Crystal; Space group; Functional; Result
Sc3P2S; No. 164; r²SCAN; "nearest neighbours (Sc–P) 2.59 Å; nearest neighbours (Sc–S) 2.69 Å"
Cs8Fe2O7; No. 14; r2SCAN+U; "nearest neighbours (Fe–O) 1.89 Å; nearest neighbours (Cs–O) 2.85 Å"